DFT results

Q: What does DFT (PBEsol) give for HfIr2Si2 (space group No. 139) (at the lattice parameters of HfNi2Si2)?
A: The frequency of the lowest Γ-point optical mode (negative values denote imaginary frequencies) is 110.1 cm-1.

Task: estimate the N12 result for SrMg2H6 (space group No. 123).
Answer: frequency of the lowest Γ-point optical mode (negative values denote imaginary frequencies) 167.7 cm-1, mean high-frequency relative permittivity 3.656, direction-averaged n(0) 1.912 and birefringence n∥ − n⊥ relative to the optic axis -0.129

Task: estimate the r2SCAN meta-GGA result for Co3Ag3O4 (space group R-3m) (remark: not the ground state).
Answer: frequency of the lowest Γ-point optical mode (negative values denote imaginary frequencies) 18.19 cm-1

Q: What does DFT (PBEsol) give for Ti3Mn (space group No. 71) (under 3 GPa pressure)?
A: The frequency of the lowest Γ-point optical mode (negative values denote imaginary frequencies) is 100.6 cm-1.

Task: estimate the SevenNet-l3i5 (machine-learned potential) result for η-AuSn4 (space group No. 68) ((010)-plane biaxial strain: -0.8%).
Answer: frequency of the lowest Γ-point optical mode (negative values denote imaginary frequencies) 21.50 cm-1

Task: estimate the DFT (PBEsol) result for In4NP2Sb (space group P-4m2).
Answer: frequency of the lowest Γ-point optical mode (negative values denote imaginary frequencies) 33.43 cm-1

Task: estimate the r2SCAN meta-GGA result for Ga4Al3P3Sb4 (space group No. 160) (sheared by +4.5% between the [0001] and [1-100] axes).
Answer: frequency of the lowest Γ-point optical mode (negative values denote imaginary frequencies) 31.30 cm-1

Q: What does MACE-MPA-0 (machine-learned potential) give for Al3B2NAs4 (space group R3m) (on the lattice of Ga3B2NAs4)?
A: The frequency of the lowest Γ-point optical mode (negative values denote imaginary frequencies) is 48.01 cm-1.